Ra2La2Cu2Ti2O11 (P4/mmm) was studied in r²SCAN+U, where its ⟨q_Bader⟩(Ra) equals 1.62 e, its ⟨q_Bader⟩(La) equals 2.15 e, its ⟨q_Bader⟩(Cu) equals 1.08 e, its ⟨q_Bader⟩(Ti) equals 2.36 e and its ⟨q_Bader⟩(O) equals -1.31 e.

Within r²SCAN+SOC, monoclinic C18H10S2 (#14) is found to have a spin splitting of the valence band of 0.00 meV, a spin-splitting parameter α of the valence band of 0.00 eV Å, a magnitude of the conduction-band spin splitting of 0.00 meV and a spin-splitting coefficient αCB of 0.00 eV Å.

Within r2SCAN, monoclinic Co2Zr3Sc2 (#12) is found to have a modulus of rigidity of 42.3 GPa, a modulus of elasticity in tension of 110 GPa, a Poisson's ratio σ of 0.30, a density of 5.77 g/cm³, a K of 89.1 GPa and an elastic anisotropy (universal index) of 0.14.

Within r²SCAN+rVV10, trigonal Nb3TeI4Cl3 (#156) is found to have an average QTAIM atomic volume of Nb of 14.8 Å3, an average QTAIM atomic volume of Te of 34.7 Å3, an average QTAIM atomic volume of I of 39.4 Å3 and an average QTAIM atomic volume of Cl of 28.5 Å3.

Within r2SCAN, PdAsO4 (C2/c) is found to have a CBM effective mass of 16.00 m_0.

Within HSE06, triclinic C23H14O (#2) is found to have a theoretical direct gap Eg^dir of 2.52 eV and a theoretical band gap including spin-orbit coupling of 2.49 eV.

Within r²SCAN+rVV10, monoclinic Pt2La6AsSe3 (#12) is found to have an average volume per atom of 28 Å³ per atom.

Within r²SCAN+rVV10, monoclinic Ca4SbAsI2 (#10) is found to have a ΔHf of -1.6 eV atom⁻¹.

Within r²SCAN shifted to the HSE06 gap, orthorhombic TlBH4 (#44) is found to have a direct absorption onset at α = 1 μm⁻¹ of 4.88 eV, a theoretical onset energy in excess of the band gap Eg of 0.33 eV, a direct absorption onset at α = 10 μm⁻¹ of 5.41 eV, an optical absorption coefficient for vertical transitions at a wavelength of 589 nm of 0.00 per μm and a maximum theoretical PV efficiency for a 0.5-micrometer-thick absorber (direct absorption only) of 0.0 %.

Within r2SCAN, tetragonal Sn2ZnCuCa (#119) is found to have a DOS(EF) (with SOC) of 0.20 per eV per atom.

Within r2SCAN, tetragonal Cr2NdSi2 (#139) is found to have a resistivity–mean free path product along the worst axis of 26.7 ×10⁻¹⁶ Ω m².

Within r2SCAN, tetragonal Cu2SrGe2 (#139) is found to have a plasma frequency of 5.86 eV, a Fermi velocity vF (rms) of 8.95 ×10⁵ m/s, a figure of merit ρ0λ of 13.0 ×10⁻¹⁶ Ω m², an ωp,min of 5.36 eV, an ωp,max of 6.76 eV and a ρ0λ along the best axis of 10.6 ×10⁻¹⁶ Ω m².